ZnO, substitutional N on the O site complexed with substitutional In on the Zn site, charge 0, C3v symmetry by DFT (r2SCAN) -> mean separation of the defect's nitrogen atom from 3 neighbouring zinc atoms 1.929 Å, net spin magnetic moment 0 Bohr magnetons